Simulation summary

r2SCAN with semicore states predicts that a Zn atom (bonded to 5 O at 1.96 to 2.38 Å) in InGaZnO4 in the amorphous state (pristine structure from quench run 6) (remark: such values missed their lab check; a learned potential made the glass) has a C_Q(⁶⁷Zn) of -19.3 MHz.